Calculated properties

Compound & Symmetry & Theory & Result \\
\hline
C$_{12}$H$_{12}$N$_{2}$O$_{3}$S & P-1 & r2SCAN + SOC & valence spin splitting 0.00 meV; valence spin splitting coefficient α 0.00 eV Å; conduction spin splitting 0.00 meV; conduction spin splitting coefficient α 0.00 eV Å \\
GaH$_{2}$P$_{3}$O$_{10}$·2H$_{2}$O & P2/c & r2SCAN + SOC & valence spin splitting 0.00 meV; valence spin splitting coefficient α 0.00 eV Å; conduction spin splitting 0.00 meV; conduction spin splitting coefficient α 0.00 eV Å \\
Rb$_{3}$Cd$_{2}$Cl$_{4}$F$_{3}$ & Imm2 & r2SCAN + SOC & valence spin splitting 2 meV; conduction spin splitting 0.00 meV \\
ordered Sr$_{0.5}$Ca$_{0.5}$Y$_2$S$_4$ & R3m & r2SCAN + SOC & valence spin splitting 0.00 meV; conduction spin splitting 0.00 meV \\
lithium tetramolybdate & P-1 & r2SCAN + SOC & valence spin splitting 0.00 meV; valence spin splitting coefficient α 0.00 eV Å; conduction spin splitting 0.00 meV; conduction spin splitting coefficient α 0.00 eV Å \\
Bi$_{2}$O(SO$_{4}$)$_{2}$ & P-1 & r2SCAN + SOC & valence spin splitting 0.00 meV; valence spin splitting coefficient α 0.00 eV Å; conduction spin splitting 0.00 meV; conduction spin splitting coefficient α 0.00 eV Å \\
Li$_{3}$RhF$_{6}$ & R-3 & r2SCAN + SOC & valence spin splitting 0.00 meV; valence spin splitting coefficient α 0.00 eV Å; conduction spin splitting 0.00 meV; conduction spin splitting coefficient α 0.00 eV Å \\
Si$_{2}$(CN$_{2}$)N$_{2}$ & Aea2 & r2SCAN + SOC & valence spin splitting 7 meV; conduction spin splitting 5 meV \\
BaCaMgTe$_{3}$ & Cmcm & r2SCAN + SOC & valence spin splitting 0.00 meV; valence spin splitting coefficient α 0.00 eV Å; conduction spin splitting 0.00 meV; conduction spin splitting coefficient α 0.00 eV Å \\
BaCa$_{2}$MoN$_{4}$ & Pmn2$_{1}$ & r2SCAN + SOC & valence spin splitting 0.00 meV; valence spin splitting coefficient α 0.12 eV Å; conduction spin splitting 0.00 meV \\
KGaPo$_{2}$ & I4/mcm & r2SCAN + SOC & valence spin splitting 0.00 meV; valence spin splitting coefficient α 0.00 eV Å; conduction spin splitting 0.00 meV; conduction spin splitting coefficient α 0.00 eV Å \\
BiGaAl$_{2}$O$_{6}$ & C2/c & r2SCAN + SOC & valence spin splitting 0.00 meV; valence spin splitting coefficient α 0.00 eV Å; conduction spin splitting 0.00 meV; conduction spin splitting coefficient α 0.00 eV Å \\
NaLi$_{2}$RuH$_{5}$ & Immm & r2SCAN + SOC & valence spin splitting 0.00 meV; valence spin splitting coefficient α 0.00 eV Å; conduction spin splitting 0.00 meV; conduction spin splitting coefficient α 0.00 eV Å \\
KTl$_{3}$F$_{6}$ & P2$_{1}$/c & r2SCAN + SOC & valence spin splitting 0.00 meV; valence spin splitting coefficient α 0.00 eV Å; conduction spin splitting 0.00 meV; conduction spin splitting coefficient α 0.00 eV Å \\
calcium indate & Fd-3m & r2SCAN + SOC & valence spin splitting 0.00 meV; valence spin splitting coefficient α 0.00 eV Å; conduction spin splitting 0.00 meV; conduction spin splitting coefficient α 0.00 eV Å \\
Rb$_{2}$SnSeS$_{2}$ & C2/m & r2SCAN + SOC & valence spin splitting 0.00 meV; valence spin splitting coefficient α 0.00 eV Å; conduction spin splitting 0.00 meV; conduction spin splitting coefficient α 0.00 eV Å \\
Ba$_{3}$Sb$_{4}$Se$_{9}$ & P2$_{1}$/c & r2SCAN + SOC & valence spin splitting 0.00 meV; valence spin splitting coefficient α 0.00 eV Å; conduction spin splitting 0.00 meV; conduction spin splitting coefficient α 0.00 eV Å \\
Fr2SiS3 & C2/m & r2SCAN + SOC & valence spin splitting 0.00 meV; valence spin splitting coefficient α 0.00 eV Å; conduction spin splitting 0.00 meV; conduction spin splitting coefficient α 0.00 eV Å \\
cesium tungstate & Pnma & r2SCAN + SOC & valence spin splitting 0.00 meV; valence spin splitting coefficient α 0.00 eV Å; conduction spin splitting 0.00 meV; conduction spin splitting coefficient α 0.00 eV Å \\
Ca3Y2UN6 & C2/m & r2SCAN + SOC & valence spin splitting 0.00 meV; valence spin splitting coefficient α 0.00 eV Å; conduction spin splitting 0.00 meV; conduction spin splitting coefficient α 0.00 eV Å \\
Na2CeGeSe4 & P2/m & r2SCAN + SOC & valence spin splitting 0.00 meV; valence spin splitting coefficient α 0.00 eV Å; conduction spin splitting 0.00 meV; conduction spin splitting coefficient α 0.00 eV Å \\
CsCl-type thallium(I) iodide & - & r2SCAN + SOC & valence spin splitting 0.00 meV; valence spin splitting coefficient α 0.00 eV Å; conduction split off energy 1.08 eV; conduction spin splitting 0.00 meV; conduction spin splitting coefficient α 0.00 eV Å \\
W2MoTe2Se4 & P3m1 & r2SCAN + SOC & valence spin splitting 410 meV; conduction spin splitting 19 meV \\
LuLi3P2 & P-3m1, no. 164 & r2SCAN + SOC & valence spin splitting 0.00 meV; valence spin splitting coefficient α 0.00 eV Å; conduction spin splitting 0.00 meV; conduction spin splitting coefficient α 0.00 eV Å \\